Computed values

With HSE06 ΔSCF on r2SCAN+rVV10 geometries, we obtain for a C atom (bonded to 3 H and C; C-C 1.51 Å; one of 3 alike) of intact adsorbed Si(OEt)4 on monoclinic HfO₂(1̄11) fluorinated to 18.3 F atoms/nm² (coverage 0.76 × 10¹⁴ cm⁻²) (remark: its lab check passed, but had no case like this; the surface is metastable, as it has a lower form; a bond of the surface opens) a C 1s core-level binding energy (CLBE, from the surface's pre-adsorption vacuum level, aligned to one measured peak) of 291.99 eV.
Calculations on a C atom (bonded to 3 H and N) of intact adsorbed HNEtMe on bare Ru(0001) surface (coverage 0.99 × 10¹⁴ cm⁻²) with RPBE ΔSCF on r2SCAN+rVV10 geometries (remark: its lab check passed, but had no case like this) yield an E_B(C 1s) (E_F = 0, calibrated to one experimental line) of 285.57 eV.
With HSE06 ΔSCF on r2SCAN+rVV10 geometries, we obtain for a C atom (bonded to 3 H and C; one of 4 alike) of intact adsorbed Zr(NEtMe)4 on dehydrated amorphous SiO₂ surface exposing strained silicon atoms and bearing 1.4 free OH groups per square nanometer (coverage 0.69 × 10¹⁴ cm⁻²) (remark: its lab check passed, but had no case like this; one small patch, and a learned potential made the glass; the surface is metastable, as it has a lower form; at best metastable, as a reacted form is lower) a C 1s core-level binding energy (CLBE, from the surface's pre-adsorption vacuum level, aligned to one measured peak) of 290.18 eV.